Computed values

According to DFT (PBEsol), WTaO4 in #65 has a DOS within ~0.2 eV of E_F of 0.436 states/eV per atom.
According to DFT (PBE), osbornite (TiN) has a DOS within ~0.2 eV of E_F of 0.423 states/eV per atom and an average Fermi velocity of 7.045 10⁵ m/s.
According to rev-vdW-DF2, the (110) surface of ordered W0.5Mo0.5Si2 in #67 (d_slab = 7.8 Å) has a DOS within ~0.2 eV of E_F of 0.453 states/eV per atom.
According to PBE+rVV10L, the (010) surface of ordered W0.5Mo0.5 in #65 (d_slab = 4.5 Å) (remark: doubtful) has a DOS within ~0.2 eV of E_F of 1.210 states/eV per atom.
According to DFT (r2SCAN), the (110) surface of W3Ge2Si4 in #12 (d_slab = 7.6 Å) has a DOS within ~0.2 eV of E_F of 0.429 states/eV per atom.
According to DFT (PBEsol), the (100) surface of Ni4MoV in #12 (d_slab = 4.2 Å) has a DOS within ~0.2 eV of E_F of 1.196 states/eV per atom.
According to DFT (r2SCAN), the (010) surface of NbTiGe2 in #65 (d_slab = 7.0 Å) has a DOS within ~0.2 eV of E_F of 0.681 states/eV per atom.
According to DFT (PBEsol), a (110) surface slab of ZrRu (approx. thickness 11 Å, Co instead of the outermost Ru) has a DOS within ~0.2 eV of E_F of 0.564 states/eV per atom.
At the DFT (r2SCAN) level, the (0001) surface of LiHg3 in #194 (d_slab = 12.0 Å) (remark: doubtful) shows a DOS within ~0.2 eV of E_F of 0.407 states/eV per atom.
According to DFT (PBE), the (100) surface of TiMo in Cmmm (7.9 Å film) has a DOS within ~0.2 eV of E_F of 1.243 states/eV per atom.
At the BLYP level, the (0001) surface of Al3Lu in #194 (d_slab = 9.2 Å) shows a DOS within ~0.2 eV of E_F of 0.668 states/eV per atom.
According to DFT (PBE), the (110) surface of PtSn4-type Sn4Ir (d_slab = 11.3 Å) has a DOS within ~0.2 eV of E_F of 0.406 states/eV per atom.
At the DFT (LDA) level, the (001) surface of Ni in #225 (d_slab = 5.2 Å) shows a DOS within ~0.2 eV of E_F of 1.553 states/eV per atom, an electron spin polarization in an energy window around E_F of -77.69 % and a largest atomic spin magnetic moment of 0.742 μB.
At the revPBE level, a (10-10) surface slab of Al2Ru (thickness ≈ 15 Å, indexed as {211} in the underlying cubic cell, Mg substituted for the outermost Al) (remark: doubtful) shows a DOS within ~0.2 eV of E_F of 0.588 states/eV per atom.
According to DFT (PBE), ThCr2Si2-type Co2SrP2 in #139 has a DOS within ~0.2 eV of E_F of 0.686 states/eV per atom, an electron spin polarization in an energy window around E_F of 32.17 % and a largest atomic spin magnetic moment of 0.350 μB.
According to DFT (PBEsol), the (11-20) surface of SmRbTe2 in #166 (d_slab = 4.6 Å) has a DOS within ~0.2 eV of E_F of 2.109 states/eV per atom, an electron spin polarization in an energy window around E_F of 99.04 % and a largest atomic spin magnetic moment of 5.292 μB.